Crystal & Space group & Theory & Remark & Direction-averaged hole mass mh (harmonic mean) [m_0] & Maximum local spin moment [Bohr magnetons] \\
\hline
AgAsMn2Te4 & #121 & r2SCAN & not the ground state & 0.822 & 4.384 \\